{"compound": "In3Al4As4Bi3", "space_group": "#160", "method": "HSE", "calculated bandgap [eV]": 0.00}